We ran rev-vdW-DF2 on As substituting for Se (next to 3 Mo) in TiMoSe4 in P-6m2 (1 in 16) (remark: doubtful: it includes the strain energy of another functional's geometry) and found that its substitution energy E_sub is 1.41 eV.